Calculated properties

* substitutional N on an O site near the amorphous SiO2/amorphous InGaZnO4 interface, 6.3 Å into the a-InGaZnO4 from interface 2: HSE06 (remark: one site in one model; a metastable level; the glass itself may hold the carrier; includes a wider rearrangement of the stack; this method missed its lab check) +2/+1 trap level above the valence band edge of amorphous InGaZnO4 2.39 eV